## Cl–Bi pair (neutral atoms, isolated), collision treated classically, repulsive wall only, lowest state found, as a function of relative translational energy
scalar-relativistic CCSD(T) results
remark: not checked against measurements
momentum-transfer cross section (at 100 eV): 4.85 Å²
momentum-transfer cross section (at 300 eV): 2.93 Å²
momentum-transfer cross section (at 1000 eV): 1.55 Å²
momentum-transfer cross section (at 3000 eV): 0.788 Å²

## amorphous InGaZnO4 (cooled at 270 K/ps), O atom (bonded to 1 In, 1 Ga and 2 Zn; 3.67 Å from the defect) at interstitial H (charge +1; as a hydroxyl; nearest metals Zn at 2.4 Å, In at 2.6 Å, Ga at 2.6 Å, In at 2.8 Å and In at 2.9 Å)
LAK on r²SCAN geometries results
remark: such values missed their lab check; a learned potential made the glass
quadrupole coupling C_Q of ¹⁷O: -2.14 MHz

## uncovered W(100) substrate, one impact of a neutral 8 eV He atom, incident along the normal, on a line that passes 0.93 Å from W at the top and 1.44 Å from W 1.5 Å below the top, slab at 0 K, at the moment of the greatest force on the projectile
RPBE on r²SCAN geometries results
remark: not checked against measurements; one trajectory, not a mean
potential energy (relative to the slab at rest and the projectile far away): 5.20 eV

## α-quartz silicon dioxide [P3221], substitutional B on the Si site, charge 0, spin 1/2, about C1 symmetry, nucleus: Si with 4 O at 1.61 to 1.62 Å, 3.54 Å from the atom with the most spin
r²SCAN on HSE06 geometries results
remark: the isotropic part lacks core polarization
isotropic ²⁹Si hyperfine coupling a: 2.30 MHz
axial ²⁹Si hyperfine coupling b (A∥ = a + 2b): -0.45 MHz

## second transition state in the aqueous cleavage of the Si-O bond of SiF3-OB(OH)2 (a cluster model of borosilicate glass) by F⁻, 3 further explicit waters, etchant at 1 mol/L, associative path; at this point: Si-O forms
ωB97M-V/SMD//B3LYP-D4 results
Si-O Wiberg bond order (bond to the leaving group): 0.63
intrinsic atomic orbital charge on the central Si: 2.04 e
intrinsic atomic orbital charge on the leaving O: -0.88 e
Si-O Wiberg bond order (forming bond): 0.06

## 2H-tungsten diselenide, substitutional Er on the W site
HSE results
remark: a charge may not be stable; not checked against measurements
lowest stable charge: -3 e

## Mn-doped monoclinic ZrO2 (P21/c) with Mn on 3.12% of cation sites and charge-compensating vacancies on 1.56% of O sites, zero external stress, random alloy modelled by one Zr31MnO63 SQS
HSE06 on r²SCAN+rVV10 geometries results
remark: not checked against measurements
highest filled level relative to the polar Pca21 phase's (aligned at the anions): 0.20 eV
lowest empty level relative to the polar Pca21 phase's (aligned at the anions): -0.03 eV

## gas-phase dissociative electron attachment e⁻ + TaEtCl2 → TaEtCl + Cl⁻
CCSD(T)//ωB97X-D3(BJ) results
remark: not checked against measurements; a ground state's spin is unsure; spin-contaminated
thermochemical threshold energy at 0 K: 1.16 eV

## reaction Co(CO)4(g) + SiH3CH3(g) → CoSi(s) + 4 CO(g) + 3/2 H2(g) + CH3(g)
ωB97M(2) with measured sublimation enthalpies and rev-vdW-DF2's formation energy of the solid results
remark: the same calculation in ωB97M-V missed its lab check
reaction enthalpy at 298 K: 3.72 eV

## alpha-Al2O3 [R-3c], Ir on Al's site, net spin 1 μB at charge +1 and 0 μB at charge 0
r²SCAN results
remark: such energies were too low in their lab check
vertical emission energy if radiative (electron capture at charge +1): 4.42 eV
vertical photoionization energy (electron release from charge 0): 6.32 eV
vertical emission energy if radiative (hole capture at charge 0): 0.83 eV
vertical photoionization energy (hole release from charge +1): 2.73 eV

## Cl substituting for Ni at the (110) twin boundary in MnP-type NiSi, one solute atom per 0.68 nm²
GGA-PBEsol results
remark: not checked against measurements; the fracture surfaces are metastable
Rice-Wang change in the work of separation per solute atom (negative if embrittling) (solute left where the cleavage finds it): -4.75 eV

## one F atom replacing one O atom in amorphous In-Ga-Zn oxide (In:Ga:Zn atomic ratio 5:1:3)
r²SCAN results
remark: a learned potential made the glass; not checked against measurements; the sites that gave a value needn't be typical
standard deviation over sites of the reaction energy of filling the O vacancy (from ½F2, charge 0 when empty and +1 when filled, Fermi level at the conduction band minimum): 0.36 eV
standard deviation over sites of the reaction energy of filling the O vacancy (from ½F2, charge +2 when empty and +1 when filled, Fermi level at the conduction band minimum): 0.36 eV

## polar Pca2₁ phase of ZrO2 with 12.5 cat.% La and compensating vacancies on 3.12% of O sites, the La filling adjacent cation planes perpendicular to b in turn, Zr28La4O62 cell at zero stress, coherent polarization reversal in which polar layers become spacers and vice versa
r²SCAN+rVV10 results
mean travel of the anions relative to the cations: 0.434 Å
effective charge of an anion over its travel: -1.98 e

## the gas-phase dissociative ionization e⁻ + TiH2 → TiH⁺ + H + 2 e⁻
r²SCAN-D4//ωB97X-D3(BJ) results
remark: not checked against measurements
thermochemical threshold energy at 0 K: 9.44 eV

## 3C-SiC (F-43m) with Te on 6.25% of the C sites (3.0×10²¹ cm⁻³), periodic array of neutral dopants, at the undoped r2SCAN lattice, no spin-orbit coupling
r²SCAN results
remark: not checked against measurements; the Fermi level is uncertain
Fermi level above the conduction band edge: 1.006 eV

## free-standing (001) slab of nonpolar orthorhombic (Pbcn) HfO2 with 2 cation layers, Miller indices referred to a 4.9 × 5.7 × 5.2 Å cell, clean surface
r²SCAN on r²SCAN+rVV10 geometries results
remark: not checked against measurements; the film left that phase as it relaxed, and what it became depends on the search
excess energy per surface area (mean of both faces, relative to the crystal): 1.484 J/m²
energy relative to the bulk monoclinic (P21/c) phase: 1387.9 meV per cation
magnitude of the difference between its faces' vacuum levels: 0.00 eV

## Si(110) at 1 ML H coverage (one H on every top-layer Si), reaction Si-H* + Si2H6 → Si-SiH3* + SiH4, 1.25 nm² surface unit cell, gas-phase pressure of 10 Pa
transition-state theory on r²SCAN+rVV10 results
remark: this method missed its lab check on sticking probabilities
log10 of the net rate per site in s⁻¹, ignoring competing reactions (150 °C): -24.8
log10 of the net rate per site in s⁻¹, ignoring competing reactions (250 °C): -19.9
log10 of the net rate per site in s⁻¹, ignoring competing reactions (350 °C): -16.6
log10 of the net rate per site in s⁻¹, ignoring competing reactions (450 °C): -14.1

## Rb–Pb pair (neutral atoms, isolated), lowest-energy spin-unrestricted solution found
scalar-relativistic r²SCAN results
expectation value of S² (0.35 Å apart): 0.75
expectation value of S² (0.4 Å apart): 3.76
expectation value of S² (0.45 Å apart): 8.76
expectation value of S² (0.5 Å apart): 8.76
expectation value of S² (0.6 Å apart): 8.76
expectation value of S² (0.7 Å apart): 0.78

## Ca–Cs pair (neutral atoms, isolated), lowest electronic state found, interaction energy divided by the bare nuclear Coulomb repulsion
scalar-relativistic r²SCAN results
remark: not checked against measurements
screening function (3.25 Å apart): 6.52e-05
screening function (3.5 Å apart): 3.16e-05
screening function (3.75 Å apart): 9.14e-06
screening function (4 Å apart): -3.23e-05

## the reaction cyclo[CH(O)CH2CHCHCHCH]* + O* → cyclo[CCH2CH(O)CHCHCH]* + OH* on Mo(110)
RPBE//rev-vdW-DF2 results
activation barrier from the separately adsorbed reactants: 1.53 eV

## subsurface interstitial C under the Ru(0001) surface, 1.7 C atoms/nm², most stable site 2.15 to 4.3 Å deep
BEEF-vdW on rescaled rev-vdW-DF2 geometries results
remark: the same calculation in rev-vdW-DF2 missed its lab check on pure metals
absorption energy (C taken from gaseous CH4 minus 2 H2, negative if exothermic): 2.88 eV
energy relative to C on the surface: 1.63 eV

## β-gallia [C2/m], O-O pair (O_i–O_i), charge -1, spin 1/2, about Ci symmetry, nucleus: O with 1 O at 1.30 Å and 1 Ga at 1.97 Å, part of the defect and with the most spin, mean of 2 alike
DD-PBE0 on HSE06 geometries results
remark: this charge is never the stable one
isotropic ¹⁷O hyperfine coupling a: -43.6 MHz
axial ¹⁷O hyperfine coupling b (A∥ = a + 2b): -82.6 MHz
net spin on the atom (in its Voronoi cell): 0.448 electrons

## wurtzite Al0.67Sc0.33N(0001) film sandwiched between Zr-terminated ZrN(111) electrodes under short-circuit conditions, 8-cation-layer film, minority cations ordered in zigzag chains, NaCl-type ZrN electrodes strained to the film's lattice, monodomain, sharp interfaces
r²SCAN+rVV10 results
remark: the same calculation in HSE06 missed its lab check
electron barrier (interface that the polarization points away from): 0.80 eV
electron barrier (interface that the polarization points toward): 0.36 eV
hole barrier (interface that the polarization points away from): 2.40 eV
hole barrier (interface that the polarization points toward): 2.84 eV

## V_OH defect (one H inside an O vacancy) in a-In-Ga-Zn-O with In:Ga:Zn = 2:1:3, charge: 0, H–In bonds: 1.90 Å and 2.06 Å, nearest O to H: 2.60 Å
r²SCAN results
remark: a learned potential made the glass
Bader charge of H: -0.47 e

## Ta2AlC [P63/mmc], neutral Al vacancy, referenced to elemental Al
PBEsol on rescaled r²SCAN geometries results
remark: not checked against measurements
defect formation energy: 3.00 eV

## silicon dangling bond back-bonded to three oxygen atoms near the interface of SiO2 with Si0.75Ge0.25(001) coherently strained to Si, 3.6 Å into the amorphous SiO2 from interface 2, total charge 0, reaction: Si• + HCl → Si-Cl + H
r²SCAN+rVV10 results
remark: one path at one site in one model; the released atom ends up bonded, not free; an end point may not be fully relaxed; more than one step, with one saddle converged; the path dips below its start; not checked against measurements
forward barrier: 0.39 eV

## gas-phase reaction [TaBr5]2 → 2 TaBr5
a collision-limit estimate on r²SCAN-D4//PBE0-D3(BJ) results
remark: not checked against measurements; at the collision or kT/h limit
log10 of an upper bound on the high-pressure rate constant in s⁻¹ (200 °C): 13.0
log10 of an upper bound on the high-pressure rate constant in s⁻¹ (300 °C): 13.1

## the gas-phase reaction Ca(NMe2)2 → Ca(NMe2) + NMe2
a collision-limit estimate on ωB97M-V//PBE0-D3(BJ) results
remark: not checked against measurements
log10 of an upper bound on the high-pressure rate constant in s⁻¹ (200 °C): -10.3
log10 of an upper bound on the high-pressure rate constant in s⁻¹ (300 °C): -5.2
log10 of an upper bound on the high-pressure rate constant in s⁻¹ (400 °C): -1.6

## ScHCl2* + H* → ScCl2* + H2* step on the (111) surface of Al3Sc with mixed Al/Sc termination
harmonic transition-state theory on r²SCAN+rVV10//rev-vdW-DF2 results
remark: the same calculation in rev-vdW-DF2 missed its lab check on barriers; the saddle is only one stage's, and another may be higher; DFT didn't follow the whole path
log10 of the forward rate constant in s⁻¹ (200 °C, per site at unit coverages): 3.5
log10 of the forward rate constant in s⁻¹ (300 °C, per site at unit coverages): 5.3
log10 of the forward rate constant in s⁻¹ (400 °C, per site at unit coverages): 6.5
log10 of the backward rate constant in s⁻¹ (300 °C, per site at unit coverages): 9.8

## thermal ALD of Al3Ti on Al-terminated Al3Ti(110) from Ti(N(CH3)2)3Cp, then AlH(CH3)2, doses: 10 Pa for 2 s then 100 Pa for 10 s, with 5 s purges
a mean-field microkinetic model on rev-vdW-DF2 (worse than guessing on published processes) results
remark: this model missed its lab check; the model has no sink for the precursor's carbon, so any that stays limits growth; the cycles deposit an excess of the co-reactant's metal, with solid AlN favoured; the co-reactant alone keeps depositing its own metal
net Al growth per cycle (200 °C): 14000 atoms/nm²
net Ti growth per cycle (200 °C): 0.00 atoms/nm²
net Al growth per cycle (300 °C): 470000 atoms/nm²
net Ti growth per cycle (300 °C): 0.00 atoms/nm²

## the aqueous cleavage of the Si-N bond of SiH(OH)2-NHSiH3 (a cluster model of silicon nitride) by acid hydrolysis with H3O⁺, 3 further explicit waters, etchant at 1 mol/L, associative path
r²SCAN-D4/SMD//B3LYP-D4 results
remark: this method missed its lab check; the change with temperature is unreliable; the vibrations don't confirm a saddle; ωB97M-V's Si-N barriers are far below those from measured etch rates
log10 of the Eyring rate per bond in s⁻¹ (80 °C, 1 mol/L of etchant): 5.5
log10 of the Eyring rate per bond in s⁻¹ (160 °C, 1 mol/L of etchant): 5.1

## HfF4(100) carrying one additional HfF4 formula unit, reaction HfCl* + F* + HCl(g) → HfCl2* + HF(g) at the added Hf atom (originally bonded to 6 F), 1.52 nm² surface cell
HSE06-D3(BJ)//r²SCAN+rVV10 results
remark: not checked against measurements
reaction energy of the ligand's uptake: 0.30 eV